* BaCaCdAs2 (Cmc21): HSE calculated minimum direct band gap 1.367 eV
* BaSbO3 (R-3, #148): r²SCAN V/N 15.3 Å^3/atom
* Hf2SnS2Se4 (P3m1, #156), biaxially strained by +1.5% in the (0001) plane: r2SCAN+D3(BJ) lattice parameter a 3.785 Å, c 18.20 Å, mass density 6.294 g/cm^3, mean nearest-neighbour distance 2.639 Å, minimum first-shell distance around Sn 2.610 Å, longest Sn–neighbour distance in the first coordination sphere 2.696 Å
* RuCuAl2 (P63mc, #186): TM V/N 14.2 Å^3/atom
* alpha′-Ag3In (Pm-3m), +1% uniaxial strain along [111], other dimensions held: HSE lowest optical phonon frequency at Γ (imaginary shown as negative) 88.16 cm^-1
* Pt4Ag (I4/m, #87): MACE-MPA-0 (machine-learned potential) E_form 0.04 eV atom⁻¹
* Na2Li2ZrO4 (C2/m, #12): r²SCAN (remark: doubtful) harmonic average of the effective mass of holes over crystal directions 1.484 m₀
* Mg2HgSeTe2 (Cm), on the lattice of Cd2HgSeTe2: HSE12s calculated E_gap 1.74 eV
* MgZr3N (Pmmm, #47), -1.2% strain applied along the [100] axis: GGA-PBEsol lowest optical phonon frequency at Γ (imaginary shown as negative) 128.4 cm^-1
* NiAlF6 (C2/m, #12): HSE maximum site-projected spin moment 0.913 μ_B
* CuAu-I Ga0.5Al0.5As: r²SCAN (remark: doubtful: two programs disagree under PBEsol) lattice thermal conductivity κL along c at 300 K 40.25 W/(m·K); vs experiment: Ga0.5Al0.5As (alloy, F-43m): thermal conductivity 11 W/(m K) (alloy)
* CoAg3C6P6 (P-31m, #162): LDA (remark: doubtful: it relaxed to a cell whose proportions differ from the given one's by over 8%) elastic tensor component C44 -13.56 GPa